{"formula": "a-SiO2 (4.1 OH/nm²)", "case": "band of the Si-O stretch of OH bonded to Si (mixed with the bend of OH bonded to Si; motion of the slab's own bonds; the higher in wavenumber of 2 such; one mode per cell) at the reacting site before the step O-H* + SiMe3(NEt2) → O-SiMe2(NEt2)* + CH4, 1.5 nm² surface cell", "xc": "rev-vdW-DF2", "remark": "such values missed their lab check in r2SCAN+rVV10; one small patch, and a learned potential made the glass", "harmonic wavenumber [1/cm]": 1039}
{"formula": "hydroxylated monoclinic HfO2(001), with 7.6 bridging OH per nm²", "case": "band of the bend of OH bonded to two Hf (the 2nd highest in wavenumber of 3 such; 4 modes per cell), 1.1 nm² cell", "xc": "r²SCAN+rVV10", "remark": "such values missed their lab check in r2SCAN+rVV10", "intensity-weighted mean harmonic frequency [1/cm]": 715, "harmonic frequency with H replaced by D [1/cm]": 539}
{"formula": "dimerized Si(100)-(2×1) slab with one Si–NH2 and one Si–H bond per dimer (all Si–NH2 on the same side of the row)", "case": "band of the antisymmetric deformation of CH3 bonded to C (mixed with the antisymmetric deformation of CH3 bonded to N; scissor of CH2 bonded to C and N; 7 modes per cell) at the reacting site after the step N-H* + Hf(NEtMe)4 → N-Hf(NEtMe)3* + HNEtMe, 1.2 nm² surface cell", "xc": "r²SCAN+rVV10", "remark": "the product may have lower forms", "intensity-weighted mean harmonic frequency [1/cm]": 1485, "harmonic frequency with H replaced by D [1/cm]": 1066}
{"formula": "β-Si3N4(0001) surface terminated with 6.0 NH2 and 6.0 NH per nm²", "case": "band of the antisymmetric Si-C stretch of CH3 bonded to Si (mixed with the rock of CH3 bonded to Si; 2 modes per cell) at the reacting site after the step N-H* + SiMe3Cl → N-SiMe3* + HCl, 1.5 nm² surface cell", "xc": "r²SCAN+rVV10", "remark": "such values missed their lab check in r2SCAN+rVV10; the product may have lower forms; less sure, as it couples to atoms that were held", "intensity-weighted mean harmonic frequency [1/cm]": 687, "harmonic frequency with H replaced by D [1/cm]": 556}
{"formula": "hydroxyl-covered (0001) face of alpha-Al2O3 with 15.3 bridged OH groups/nm²", "case": "band of the bend of OH bonded to two Al (the 3rd highest in wavenumber of 3 such; 2 modes per cell) at the reacting site after the step O-H* + SiPh(OMe)3 → O-SiPh(OMe)2* + MeOH, 1.4 nm² surface cell", "xc": "PBEsol", "remark": "such values missed their lab check in r2SCAN+rVV10; the product may have lower forms", "intensity-weighted mean harmonic frequency [1/cm]": 843}
{"formula": "Ir(111), with a quarter layer of O in fcc hollows (2×2)", "case": "band of the bend of CH bonded to two C and Ru (the 5th highest in wavenumber of 6 such; 7 modes per cell) at the reacting site after the step Ru(EtCp)2 → C14H17Ru* + H* (Ru(EtCp)2 dissociates at a C-H bond of an ethyl's CH3), 1.0 nm² cell", "xc": "rev-vdW-DF2", "remark": "such values missed their lab check in r2SCAN+rVV10; the product may have lower forms", "intensity-weighted mean harmonic frequency [1/cm]": 840}
{"formula": "a-InGaZnO4 (6.9 OH/nm²)", "case": "band of the bend of OH bonded to Ga and In (the 3rd highest in wavenumber of 3 such; one mode per cell) at the reacting site after the step O-H* + O-SiH2(NEt2)* → (O)2SiH2* + HNEt2 (earlier: SiH2(NEt2)2 binds at O-H and loses NEt2 as HNEt2), 1.2 nm² surface cell", "xc": "r²SCAN+rVV10", "remark": "such values missed their lab check in r2SCAN+rVV10; one small patch, and a learned potential made the glass; the product may have lower forms", "harmonic wavenumber [1/cm]": 817, "harmonic frequency with H replaced by D [1/cm]": 598}
{"formula": "uncovered (110) face of molybdenum", "case": "band of the antisymmetric deformation of CH3 bonded to N (the lower in wavenumber of 2 such; 2 modes per cell) at the reacting site after the step SiMe3(NMe2) → SiMe3* + NMe2*, 1.1 nm² surface cell", "xc": "PBEsol", "remark": "such values missed their lab check in r2SCAN+rVV10; the product may have lower forms", "intensity-weighted mean harmonic frequency [1/cm]": 1302}